Computed values

N-covered RuAl(110) at a coverage of 8.0 N atoms/nm², starting from the clean surface, surface area of 1.00 nm² per cell | r²SCAN+rVV10 (remark: a rebuilt layer, which a real surface needn't reach; from a provisional projection; r2SCAN+rVV10's magnetism here may be an artefact) | average ICOHP of the N-Al bonds for added N coordinated to 3 Al: -6.44 eV | average N–Al ICOBI of added N atoms coordinated to 3 Al: 0.76
aqueous cleavage of the Si-O bond of Si(CH3)2-O in the ring Si(CH3)2O(SiH2O) (a cluster model of a low-k organosilicate) by HF with H3O⁺, reactants plus 3 explicit H2O, preformed etchant complex conc. 1 M, associative mechanism | ωB97M-V/SMD//B3LYP-D4 (remark: this method missed its lab check) | relative electronic energy of the pre-reactive complex (separated reactants set to zero): -37.4 kJ/mol | TS1 electronic energy relative to infinitely separated reactants (Si-F bond forming, H transferring): -27.4 kJ/mol | electronic energy of intermediate 1 (adduct) referenced to the infinitely separated reactants: -37.0 kJ/mol | electronic energy of the hydrogen-transfer transition state (TS2) referenced to the infinitely separated reactants: -29.0 kJ/mol | electronic energy of the second reaction intermediate (adduct) measured from the reactants at infinite separation: -37.2 kJ/mol | electronic energy of the third saddle point (Si-O breaking) relative to the separated-reactant limit: -34.8 kJ/mol
hexagonal La2O3(0001) hydroxylated to 10.0 OH groups/nm², C atom (bonded to 3 H and C) of intact adsorbed acetic acid, coverage 0.83 × 10¹⁴ cm⁻² | HSE06 ΔSCF on r²SCAN+rVV10 geometries (remark: its lab check passed, but had no case like this; one of several forms of this termination; the surface is metastable, as it has a lower form; at best metastable, as a reacted form is lower; a bond of the surface opens; a little less sure, as it converged slowly) | EB(C 1s) (adsorbate-free surface E_vac = 0, calibrated to one experimental line): 289.02 eV
monoclinic zirconium oxide (P21/c, No. 14), pair made of Nb on the Zr site and interstitial H, defect charge -1, electron spin 1/2, point symmetry ~C1 | DD-PBE0 on HSE06 geometries | total hydrogen spin population: 0.00 electrons | total niobium spin population: 0.78 electrons | total oxygen spin population: 0.18 electrons | total zirconium spin population: 0.05 electrons
gas-phase ligand exchange SnCl2 + Si(CH3)3(N(CH3)2) → Sn(N(CH3)2)Cl + SiCl(CH3)3 | ωB97M-V//ωB97X-D3(BJ) | Eckart κ(T) for the highest transition state at T = 100 °C: 1 | Eckart κ(T) for the highest transition state at T = 200 °C: 1 | Eckart κ(T) for the highest transition state at T = 300 °C: 1 | Eckart κ(T) for the highest transition state at T = 400 °C: 1
amorphous ternary oxide containing indium and zinc in a mole ratio of 1 to 5, O atom (bonded to 1 In and 2 Zn; to 1 In and 3 Zn without the defect; 2.73 Å from the defect) at an O vacancy holding two H (charge 0; as two H on metals; the missing O was bonded to 4 Zn; nearest metals Zn at 1.7 Å, Zn at 2.0 Å, Zn at 2.1 Å, Zn at 2.6 Å and In at 3.1 Å) | r2SCAN (remark: such values missed their lab check; a learned potential made the glass) | ¹⁷O quadrupolar coupling constant C_Q: 4.82 MHz | ηQ: 0.63
arsenic vacancy (V_As) close to the interface of gallium-terminated GaAs(001) with Al2O3, 7.6 Å into the GaAs from interface 1, the upper cation-terminated (001) face of GaAs against Al2O3, site bonded to 4 Ga | HSE06 (remark: one site in one model) | net spin moment, q = +2: 1 μB | closest Ga–Ga distance across the vacancy at charge +2: 4.21 Å | Hirshfeld spin population of the most spin-polarized atom, Ga, charge state +2: 0.27 μB
rutile GeO2, clean (110) surface, ordered monolayer of the amine C12H27N (R-NH2 → RNH2*, R = dodecyl), 3.74 × 10¹⁴ molecules/cm², 2 per cell | rev-vdW-DF2 (remark: sensitive to the slab's thickness) | N_gauche in the tails: 0 per cell | mean number of adsorbate–substrate bonds: 1 per molecule | average N–Ge bond length (molecule–surface): 2.12 Å
α-cristobalite SiO2(101) with 4.9 single silanols per nm², surface O atom (bonded to Si, and to Ga of the adsorbate; 0.3 Å below the adsorbate-free surface's top heavy atom) beside the adsorbed product of the step O-GaEt2* + O3 → O-GaEt(OOOEt)* (earlier: GaEt3 binds at O-H and loses Et as C2H6), coverage 0.61 per nm² | r²SCAN ΔSCF on r²SCAN+rVV10 geometries (remark: its lab check passed, but had no case like this; the product may have lower forms) | EB(O 1s) (adsorbate-free surface E_vac = 0, calibrated to one experimental line): 536.53 eV | ΔBE(O 1s) vs. the substrate peak: -1.44 eV | O 1s initial-state shift vs. the substrate line: -1.00 eV | screening component of the substrate-referenced oxygen 1s binding-energy shift: -0.44 eV
gas-phase ligand-exchange reaction SiH2Br2 + AlH3 → SiH3Br + AlH2Br | CCSD(T)//ωB97X-D3(BJ) (remark: not checked against measurements; its basis overbinds saddles with such heavy atoms, so the barrier is probably too low) | singlet TS enthalpy relative to isolated reactants (T = 298 K): 2.2 kJ/mol
cubic BN (boron nitride) (F-43m, No. 216), pair made of C on the B site and Si on the B site, charge state 0 | r2SCAN (remark: such values missed their lab check) | initial-state shift in N 1s core-electron binding energy (ΔCEBE) from its perfect-crystal value, for a single atom 5.5 Å from the defect center: -0.39 eV
an O vacancy near the interface of HfO2 on Ge(001), 0.2 Å into the amorphous HfO2 from interface 2, the lower (001) face of Ge against HfO2, at a site bonded to 2 Ge + 1 Hf | r2SCAN (remark: one site in one model; one charge is only metastable; the same calculation in HSE06 missed its lab check) | (-1/-2) charge transition level above the Ge VBM: 0.64 eV
BeTe (F-43m), in tension along [100], other stresses relaxed | r2SCAN (remark: past the first instability in r2SCAN) | relative change in volume ΔV/V0 under 30% tensile strain: 20.8 % | relative change in volume ΔV/V0 under 32.5% tensile strain: 23.2 % | relative change in volume ΔV/V0 under 35% tensile strain: 25.6 % | relative change in volume ΔV/V0 under 37.5% tensile strain: 28.2 % | relative change in volume ΔV/V0 under 40% tensile strain: 30.8 % | relative change in volume ΔV/V0 under 42.5% tensile strain: 33.5 %
hexagonal VN (vanadium mononitride) (P-6m2, No. 187), Be on the vanadium site | r2SCAN (remark: not checked against measurements; a structure wasn't relaxed in its final electronic state) | solution energy of Be relative to bulk Be and bulk V: 3.57 eV
Langmuir–Hinshelwood step acac(a) + N2H4(a) → Hacac(a) + NH2NH(a) over Rh(100), Hacac: acetylacetone (enol), acac: acetylacetonate | r²SCAN+rVV10//rev-vdW-DF2 (remark: not checked against measurements) | energy change of the surface reaction, each species adsorbed on its own: -0.47 eV
p(2×2) buckled-dimer reconstruction of clean Si(100), band of the symmetric N-C stretch of CH3 bonded to N (mixed with the rock of CH3 bonded to N; the higher in wavenumber of 2 such; 2 modes per cell) at the reacting site after the step HfCp(NMe2)3 → Hf(C5H5)(NMe2)2* + NMe2*, in-plane cell area of 1.2 nm² | r²SCAN+rVV10 (remark: the product may have lower forms) | minimum harmonic wavenumber among the band's modes: 967 cm^-1 | harmonic wavenumber of the highest mode in the band: 977 cm^-1
GaEt3 adsorbed on bare monoclinic HfO2(001), adsorbed as the whole molecule, 0.95 per square nanometre | r²SCAN+rVV10 (remark: the surface is metastable, as it has a lower form) | shortest bond from adsorbate C to surface Hf: 2.53 Å | shortest bond from adsorbate H to surface Hf: 2.25 Å | shortest bond from adsorbate Ga to surface O: 1.96 Å | largest change in d(Ga–C) from the free to the adsorbed molecule: 0.158 Å | largest change in d(C–H) from the free to the adsorbed molecule: 0.013 Å
elementary step W(C2H4)Cl5* + * → WCl5* + C2H4* on W(110) | harmonic transition-state theory on r²SCAN+rVV10//rev-vdW-DF2 (remark: the same calculation in rev-vdW-DF2 missed its lab check on barriers; the path may rise further; only an estimate, as no saddle converged) | 200 °C forward rate constant, log10(k/s⁻¹): 12.1 | 300 °C forward rate constant, log10(k/s⁻¹): 12.1 | 400 °C forward rate constant, log10(k/s⁻¹): 12.1 | base-10 logarithm of the per-site reverse rate constant in s⁻¹ at 300 °C and unit coverages: -21.5
Zn/Ag(111) (single adatom, B step, triangular microfacet) | transition-state theory on RPBE with r²SCAN+rVV10's prefactor (remark: the same calculation in r2SCAN+rVV10 missed its lab check on barriers; only a scale, as the barrier is under 3 kT) | rate constant k(25 °C) per path for descent of the step by hopping: 1.4e+11 s⁻¹ | rate constant k(100 °C) per path for descent of the step by hopping: 2.4e+11 s⁻¹ | rate constant k(250 °C) per path for descent of the step by hopping: 4.4e+11 s⁻¹ | rate constant k(400 °C) per path for descent of the step by hopping: 6.2e+11 s⁻¹
hexagonal TaB2 (tantalum diboride) (P6/mmm, No. 191), vacancy-mediated migration of Sn, substitutional on the Ta site, paired with V_Ta | r2SCAN | QTAIM charge of Sn in the ground-state configuration: 1.26 e | magnetic moment of Sn in the lowest-energy state: 0 μB | relaxation volume in the lowest-energy state: 2.3 Å³ | minimum Sn-B distance in the ground state: 2.33 Å | minimum Sn-Ta distance in the ground state: 2.97 Å
wurtzite aluminium nitride (P63mc, No. 186), pair made of Ga on the Al site and Hf on the Al site, most stable configuration of each charge state | r2SCAN (remark: not checked against measurements) | lowest eigenvalue of the elastic dipole tensor in charge state +1, with the Fermi level at the VBM (positive for lattice expansion): 11.1 eV | median eigenvalue of Pij for q = +1 and EF = Ev (positive = lattice expansion): 11.3 eV | maximum eigenvalue of the elastic dipole tensor Pij for q = +1 and EF = E_VBM (positive = expansive): 15.8 eV
a-InGaZnO (In:Ga:Zn = 1:3:6), O atom (bonded to 2 In and 2 Zn; 3.38 Å from the defect) at an O vacancy (charge +2; the missing O was bonded to 1 Ga and 3 Zn; nearest metals Zn at 2.0 Å, Zn at 2.0 Å, Ga at 2.2 Å, Zn at 2.8 Å and Ga at 3.0 Å) | LAK on r²SCAN geometries (remark: such values missed their lab check; a learned potential made the glass; includes a lasting rearrangement of the glass) | ¹⁷O quadrupolar coupling constant C_Q: 1.23 MHz
wurtzite-structure Al0.75Sc0.25N with 6.25% cation-site occupancy by silicon and 2.08% charge-compensating metal-site vacancies, biaxially strained (-2%) (0001) film, single Al32Sc12Si3N48 SQS, coherent polarization reversal through the layered hexagonal phase | HSE06 on r²SCAN+rVV10 geometries | computed Eg (at the transition state): 3.16 eV
AlH(CH3) adsorbed on Al/Sc-terminated Al3Sc(111) precovered with 3.0 (Cp) per nm², 2.03 nm² cell | optB88-vdW//rev-vdW-DF2 (remark: the same calculation in rev-vdW-DF2 missed its lab check on clean surfaces; the surface itself rearranges; may include a further rebuilding of the surface) | formation energy with respect to solid Al and gas-phase CH4: -0.37 eV
alpha-Si3N4 (P31c), Y on Si's site, on the 6c site with 4 N neighbours at a mean 1.74 Å, in the growth that favours it most, with chemical potentials relative to the elements of -3.22 eV for Y and -1.6 eV for Si | r²SCAN with HSE06 band edges (remark: not converged with the cell's size; not checked against measurements) | defect formation energy of the -2 charge state for EF at the valence band edge: 12.44 eV
H2O2-induced oxidation in water of the Ga–As linkage in a Ga(OH)2(H2O)–AsH2 cluster representing GaAs, 3 additional H2O treated explicitly, etchant at 1 mol dm⁻³, oxidation in one elementary step as an alternative to the lowest route found | r²SCAN-D4/SMD//B3LYP-D4 (remark: this method missed its lab check; the metal has fewer neighbors than in many solids, so may react far more easily than its film; the metal may hold too few waters; ωB97M-V's barriers on metals are below measured ones) | overall free-energy barrier ΔG‡ (25 °C, largest climb from the reactants or any earlier minimum): 61.1 kJ/mol
hydroxylated anatase TiO2(001), with 4.7 terminal OH per nm², surface Ti atom (bonded to 6 O, and to O of the adsorbate; 3.9 Å below the adsorbate-free surface's top heavy atom) beside adsorbed atomic O, coverage 0.78 per nm² | r²SCAN+rVV10 (remark: the real surface's full reconstruction is left out; a bond of the surface opens) | shortest Ti–O bond length: 1.93 Å | length of the longest titanium–oxygen bond: 2.08 Å | titanium–oxygen bond distance to the adsorbate: 2.13 Å
tetragonal HfSiO4 (hafnium orthosilicate) (I41/amd, No. 141), migration of the S interstitial, path: the lowest for long-range travel along one line, charge +2 | r2SCAN (remark: not checked against measurements) | migration energy: 1.55 eV | ΔVm (> 0 if the migration barrier rises under compression): 2.7 Å³ | rate of change of the diffusion barrier with equibiaxial tensile strain in the (001) plane: -189 meV/% | min. dE_m/dε over orientations (uniaxial stress ∥ [100], tensile ε > 0): -104 meV/% | max. dE_m/dε over orientations (uniaxial stress ∥ [100], tensile ε > 0): -76 meV/%
bare Pnma-NiSi(010) (shortest cell edge along b), N atom (bonded to 2 C and Ta) of intact adsorbed Ta(NtBu)(NEt2)3, coverage 0.44 × 10¹⁴ cm⁻² | r²SCAN ΔSCF on r²SCAN+rVV10 geometries (remark: its lab check passed, but had no case like this; the thin slab distorts; the surface is metastable, as it has a lower form) | EB(N 1s) (EF = 0, calibrated to one experimental line): 398.59 eV
zinc blende gallium(III) arsenide, pair made of B on the Ga site and Zn on the Ga site, charge -1, atom: Zn with 4 As at 2.44 to 2.47 Å, part of the defect | HSE06 ΔSCF on r²SCAN geometries (remark: such values missed their lab check, which had only other elements; one k-point can split like atoms by about 0.3 eV) | Zn 2p core-level shift with respect to Zn_Ga in the -1 charge state: 0.03 eV
B-tantalum(V) oxide, interstitial Mo | DD-RSH-CAM (remark: a lower state may be missing; less sure for a partly filled d or f shell; this method missed its lab check) | (0/+) charge transition level above the VBM: 4.50 eV | (0/+) charge transition level below the CBM: 1.14 eV
4H-SiC(0001) with a monolayer of H (one on each outermost Si atom), etch step (*C)3Si(OH) + H2O(g) → (*C)2Si(OH)2 + *CH (H2O breaking the Si-C back bond), simulation cell of 0.98 nm² | r²SCAN+rVV10 (remark: on the hexagonally stacked one of this polytype's two terraces) | outward dipole moment of the cell with the products adsorbed, relative to the unreacted surface: 0.07 e Å